Compound	Case	Theory	Remark	Energetically favored charge state with the Fermi level at the top of the valence band of amorphous InGaZnO4 [e]	Defect charge state with the Fermi level at the conduction band edge of amorphous InGaZnO4 [e]
single oxygen vacancy flanked by 2 N that substitute for 2 O, near the interface of amorphous SiO2 on amorphous InGaZnO4	0.7 Å from interface 2 on the amorphous InGaZnO4 side	r²SCAN	one site in one model; shallow levels aren't counted; its depth differs with its charge	2	1